{"formula": "(Be, Sn) co-doped layered hexagonal AlN with 4.17% Be and 4.17% Sn on the cation sites, layers held flat", "case": "cell and ions relaxed to zero stress, single Al44Be2Sn2N48 SQS cell", "xc": "LDA", "remark": "not checked against measurements", "total energy difference with respect to the wurtzite phase [meV per formula unit]": 212.6}
{"formula": "h-BN", "sg": "P63/mmc", "case": "N on B's site next to a vacancy of B, at the measured lattice, charge 0, spin 1/2, about Cs symmetry, nucleus: B with 3 N at 1.38 to 1.55 Å, 3.7 Å from the atom with the most spin", "xc": "HSE06", "remark": "in a test radical the isotropic part was over 25% off the all-electron value", "a_iso(¹¹B) [MHz]": 5.79, "dipolar hyperfine coupling T of ¹¹B (A∥ = a_iso + 2T) [MHz]": 5.40}
{"formula": "a-Ga-Zn-O (cation ratio Ga:Zn = 1:5)", "case": "O atom (bonded to 1 Ga and 3 Zn; to 1 Ga and 2 Zn without the defect; 3.69 Å from the defect) at an O vacancy (charge 0; the missing O was bonded to 1 Ga and 3 Zn; nearest metals Ga at 1.4 Å, Zn at 1.7 Å, Zn at 2.0 Å, Zn at 2.3 Å and Zn at 3.4 Å)", "xc": "HSE06 on r2SCAN geometries", "remark": "such values missed their lab check; a learned potential made the glass", "¹⁷O quadrupole coupling C_Q (eQV_zz/h) [MHz]": -1.18}
{"formula": "hydroxylated m-HfO2(-111) slab carrying 2.3 terminal OH and 2.3 bridging OH groups per square nanometre", "case": "reaction O-H* + O-AlMe2* → (O)2AlMe* + CH4 (later ligand exchange; following O-H* + AlMe3 → O-AlMe2* + CH4; the grafted Al is bonded to one O and one OH of the surface), computational cell spanning 1.31 nm^2", "xc": "transition-state theory on HSE06-D3(BJ)//r2SCAN+rVV10", "remark": "r2SCAN+rVV10 missed its lab check on barriers", "base-10 logarithm of the rate constant in s⁻¹ for crossing the activation barrier at 100 °C": -3.6, "base-10 logarithm of the rate constant in s⁻¹ for crossing the activation barrier at 200 °C": 0.0, "base-10 logarithm of the rate constant in s⁻¹ for crossing the activation barrier at 300 °C": 2.4, "base-10 logarithm of the rate constant in s⁻¹ for crossing the activation barrier at 400 °C": 4.0}
{"formula": "bare Ta(110)", "case": "ordered monolayer of the amine C4H11N (R-NH2 → RNH2*, R = butyl), 3.72 molecules per nm², 2 per cell", "xc": "rev-vdW-DF2", "number of gauche defects in the chains [per cell]": 0, "average number of molecule–surface bonds [per molecule]": 1, "mean N_ads–Ta_surf bond length [angstrom]": 2.33}
{"formula": "gallium phosphide", "sg": "F-43m", "case": "silicon on the phosphorus sublattice at the Ga-core 90° Shockley partial dislocation, Burgers vector 1/6⟨112⟩, line along ⟨110⟩, glide plane (111), core structure: glide set, with the double-period reconstruction, one defect per 15.4 Å of line", "xc": "r2SCAN", "distance between Si and its closest neighboring atom at the core, charge +1 [angstrom]": 2.34, "q_Löwdin(Si) at the dislocation core, defect charge q = +1 [e]": -0.02, "core-centre distance of the minimum-energy site, charge +1 [angstrom]": 0.2, "excess Voronoi cell volume in the defect-free core at its preferred segregation site (charge state +1) [%]": 1.7}
{"formula": "a-SiO2 with an areal fluorine density of 4.1×10¹⁴ cm⁻²", "case": "ligand transfer F* + B(CH3)3 → CH3* + BF(CH3)2, which hands CH3 to a top Si atom (originally bonded to 3 O and 1 F), in-plane supercell area: 1.45 nm2", "xc": "rev-vdW-DF2//r2SCAN+rVV10", "remark": "not checked against measurements; one patch of a glass that a learned potential made; the surface is metastable, as it has a lower form", "adsorption energy before reaction (negative if bound) [eV]": -0.39, "energy of reaction between the separated reactants and the separated products [eV]": -0.24, "reaction energy from the separated reactants to the adsorbed products, before desorption [eV]": -0.56, "product desorption energy [eV]": 0.32}
{"formula": "tungsten mononitride", "sg": "Pm-3m", "case": "sodium-for-tungsten substitution", "xc": "PBEsol on r2SCAN geometries", "remark": "not checked against measurements", "defect formation energy of dissolved Na, chemical potentials fixed by bulk Na and bulk W [eV]": 3.90}
{"formula": "an intermediate of the gas-phase ligand exchange Ir(cod)Cp + AlCl3 → Ir(cod)Cl + AlCpCl2", "case": "singlet, with both the old and the new bonds; cod: 1,5-cyclooctadiene", "xc": "ωB97X-D3(BJ)", "distance between the Ir and C atoms whose bond is broken in the reaction [angstrom]": 2.34, "Mayer bond order of the Ir–C bond broken in the reaction": 0.70, "distance between the Al and Cl atoms whose bond is broken in the reaction [angstrom]": 2.20, "Mayer bond order of the Al–Cl bond broken in the reaction": 0.82, "Ir–Cl separation for the bond created by the reaction [angstrom]": 2.42, "MBO of the Ir–Cl bond that forms in the reaction": 0.41}
{"formula": "reaction Ru(dmpd)2* → Ru(dmpd)* + dmpd* on Ru(0001) precovered with 5.0 O per nm²", "case": "1.59 nm² cell, dmpd: 2,4-dimethylpentadienyl", "xc": "harmonic transition-state theory on r2SCAN+rVV10//rev-vdW-DF2", "remark": "the same calculation in rev-vdW-DF2 missed its lab check on clean surfaces' barriers; DFT didn't follow the whole path; may be too fast, as any rise to the separated fragments isn't counted", "log10(k_f/s⁻¹) at 200 °C": 7.2, "log10(k_f/s⁻¹) at 300 °C": 8.1, "log10(k_f/s⁻¹) at 400 °C": 8.7}
{"formula": "wurtzite GaN", "sg": "P63mc", "case": "Mg on Ga's site next to P on N's site, charge 0, spin 1/2, about C3v symmetry, nucleus: Ga with 3 N at 1.92 to 1.95 Å and 1 P at 2.23 Å, 2.23 Å from the atom with the most spin, mean of 3 alike", "xc": "HSE06", "remark": "the sign means little, as η is near 1", "⁶⁹Ga quadrupolar coupling constant C_Q [MHz]": 11.7, "asymmetry parameter of the electric-field-gradient (EFG) tensor": 0.91}
{"formula": "α-aluminum oxide", "case": "chlorine-for-oxygen substitution neighboring a zirconium-for-aluminum substitution, charge 0, spin 1, about C1 symmetry, nucleus: O with 3 Al at 1.82 to 1.95 Å and 1 Zr at 2.31 Å, 2.31 Å from the atom with the most spin", "xc": "DD-PBE0 on HSE06 geometries", "remark": "the ground state is unsure", "¹⁷O A_iso [MHz]": -8.34, "¹⁷O anisotropic HFCC A_aniso (A∥ = A_iso + 2A_aniso) [MHz]": -1.48, "Voronoi spin population of the atom [electrons]": 0.040}
{"formula": "P at the (114)[1-10] Σ9 STGB of bcc W", "case": "interstitial solute, areal density 1.17 nm⁻²", "xc": "r2SCAN", "shortest P-W contact [angstrom]": 2.40, "P solute Bader net charge [e]": -1.14, "Δδ_n (normal expansion, relative to clean GB) [angstrom]": 0.11}
{"formula": "(0001)-oriented wurtzite Al0.67Sc0.33N between short-circuited titanium-terminated TiN(111) electrodes", "case": "8 cation planes thick, ordered alloy with zigzag chains of the rarer cation, rock-salt TiN strained to fit the film, single domain, with Mg in place of all the outermost cations at its top interface, polarized away from the top interface", "xc": "r2SCAN+rVV10", "remark": "not checked against measurements; the electrode is strained by up to 5.6%", "normal component of the electric field within the film (negative if directed against the polarisation) [MV/cm]": 0.7}
{"formula": "ZrSiO4 in the amorphous state", "case": "one Ar atom", "xc": "r2SCAN+rVV10", "remark": "not checked against measurements; a learned potential made the glass", "ΔE_sol (free gas → lowest-energy site, negative if exothermic, median over 5 cells) [eV]": 0.25, "median solution energy over 5 cells with zero-point correction (most favourable site in each, relative to the free gas, negative if bound) [eV]": 0.28}
{"formula": "aluminum nitride", "case": "yttrium-for-aluminum substitution neighboring a nitrogen vacancy defect, charge 0, spin 1/2, about Cs symmetry, nucleus: Y with 4 N at 2.16 to 2.85 Å, part of the defect and with the most spin", "xc": "HSE06", "Voronoi spin population of the atom [electrons]": 0.246, "s-orbital spin population in the atom's PAW sphere [electrons]": 0.004, "local p-channel spin population (PAW-sphere projection) [electrons]": 0.047, "integrated d spin density inside the atomic PAW sphere [electrons]": 0.192, "f-orbital spin population in the atom's PAW sphere [electrons]": 0.007}
{"formula": "slab model of the monoclinic HfO2 (001) surface (P21/c, free-standing, 6 cation layers)", "case": "2×1 cell, bare, 1 Mg on Hf sites and 1 O vacancy per 53 Å² cell, dopants in the outermost cation layer", "xc": "r2SCAN+rVV10", "remark": "not checked against measurements", "solution energy of magnesium for host + rock-salt MgO → Mg-doped host + monoclinic HfO2 [eV per Mg]": -0.083, "change in vacuum-level offset upon doping (face nearer the dopants minus far face) [eV]": -0.54}
{"formula": "zincblende Si0.5Ge0.5", "sg": "F-43m", "case": "interstitial tungsten, an ordered alloy, charge +1, spin 1/2, about C3v symmetry, nucleus: Si with 4 Ge at 2.40 to 2.43 Å and 1 W at 2.52 Å, 2.52 Å from the atom with the most spin", "xc": "DD-PBE0 on HSE06 geometries", "remark": "sensitive to the k-mesh; rough, as it's sensitive to the k-mesh; the isotropic part lacks core polarization", "isotropic HFCC of ²⁹Si [MHz]": 27.4, "²⁹Si anisotropic hyperfine parameter b (with A∥ = a + 2b) [MHz]": -0.60}
{"formula": "amorphous In-Ga-Zn-O (In:Ga:Zn = 1:3:2)", "case": "O atom (bonded to 2 Ga and 1 Zn; 2.76 Å from the defect) at interstitial H (charge -1; as H on metal; nearest metals In at 1.9 Å, Ga at 1.9 Å, Zn at 2.0 Å, Ga at 3.1 Å and Ga at 3.3 Å)", "xc": "r2SCAN", "remark": "not checked against measurements; a learned potential made the glass; usually not the lowest form at this charge; without the cell's charged background, about 0.2 eV higher per unit of positive charge; with the core hole its sign may differ", "ΔE_B(O 1s, initial state) with respect to the pristine-film O average [eV]": -0.21, "change in the atom's initial-state O 1s binding energy on introducing the defect [eV]": -0.07}
{"formula": "aqueous Zr-O scission with H2O2 as the etching species (no O-O cleavage, Zr(OH)2F-OZr(OH)3 cluster for ZrO2)", "case": "1 M etchant, 3 more waters treated explicitly, bond from the metal to the incoming group forms first", "xc": "B3LYP-D4/C-PCM", "remark": "this method missed its lab check; the metal has fewer neighbors than in many solids, so may react far more easily than its film; the metal may hold too few waters; ωB97M-V's barriers on metals are below measured ones; forms with a further bridge, which can be much lower, were left out", "free energy difference at 25 °C between the two points that fix the ωB97M-V barrier (upper minus lower) [kJ mol⁻¹]": 41.6}
{"formula": "amorphous In-Ga-Zn oxide (In:Ga:Zn = 2:1:3)", "case": "O atom (bonded to 2 In and 2 Zn; to 2 In and 1 Zn without the defect; 2.78 Å from the defect) at interstitial H (charge -1; as a hydroxyl; nearest metals Zn at 2.2 Å, In at 2.4 Å, In at 2.6 Å, Zn at 2.7 Å and Zn at 2.8 Å)", "xc": "LAK on r2SCAN geometries", "remark": "such values missed their lab check; a learned potential made the glass; it may ionize in a larger cell; metals trap two of the electrons, and in HSE06 such forms are almost never as stable as charge +1", "¹⁷O quadrupole coupling C_Q (eQV_zz/h) [MHz]": 2.92}
{"formula": "Zn segregated to a substitutional site at the Σ5 (210)[001] STGB in fcc Cu", "case": "0.14 nm² of GB area per Zn atom, stretched perpendicular to the GB plane at 0 K, in-plane lattice parameters fixed, bicrystal of 30 sites, 3.6 Å minimum width, GBs 12 Å apart, strain measured from the undoped bicrystal length, tension taken as positive", "xc": "RPBE", "remark": "not fully relaxed", "normal stress at 19.5% elongation [GPa]": 9.6, "normal stress at 21% elongation [GPa]": 9.2}
{"formula": "clean Ir(111)", "case": "surface Ir atom (bonded to 9 Ir, and to O of the adsorbate; 0.1 Å above the adsorbate-free surface's top heavy atom; one of 3 alike) beside the adsorbed product of the step OH* → O* + H* (earlier: OH is adsorbed alone), coverage 0.98 × 10¹⁴ cm⁻²", "xc": "r2SCAN ΔSCF on r2SCAN+rVV10 geometries", "remark": "the product may have lower forms", "binding energy of the Ir 4f7/2 photoemission line (zero at the Fermi level, calibrated using one measured line) [eV]": 60.58, "Ir 4f7/2 binding energy shift relative to the substrate peak [eV]": -0.23, "initial-state term of ΔE_B(Ir 4f7/2) relative to the substrate line [eV]": -0.24, "relaxation contribution to the Ir 4f7/2 chemical shift with respect to the substrate peak [eV]": 0.01}
{"formula": "Ta(NtBu)(NEt2)3 adsorbed on bare rutile TiO2(110)", "case": "non-dissociative adsorption, θ = 0.65 nm⁻²", "xc": "r2SCAN+rVV10", "remark": "at best metastable, as a reacted form is lower in r2SCAN+rVV10", "E_def,surf [eV]": 0.07, "distortion energy of the adsorbate, E_dist,ads [eV]": 0.32, "adsorbate-slab interaction energy, excluding deformation energies [eV]": -1.85, "nonlocal correlation contribution to the adsorption energy (dispersion) [eV]": -1.15}